First-principles data

interstitial C near the interface of SiO2 on 4H-SiC(1-100), 0.6 Å into the amorphous SiO2 from interface 2, bonded to 1 C + 1 O at charge +2, bonded to 1 C + 2 Si at charge -2 by HSE (remark: one site in one model; this method missed its lab check) -> effective correlation energy U (charge +1) 1.18 eV, effective correlation energy U (charge 0) 1.36 eV